Within r²SCAN, Sc3S2Cl2 (R-3m) is found to have a shear modulus of 18 GPa and a Young's modulus of 45 GPa.
CoAlO<sub>3</sub> (R3c, No. 161) was studied in r²SCAN, where its calculated least direct gap equals 1.68 eV.